Q: What does MS2 give for Cd4MgHgSe4Te2 [Pmm2, No. 25] (SL with (m, n) = (1, 1)) (remark: doubtful: it includes the strain energy of another functional's geometry)?
A: The E_f is -0.6 eV/atom.

Q: What does HSE06 give for RbBaP [F-43m, No. 216]?
A: The E_f is -0.7 eV/atom.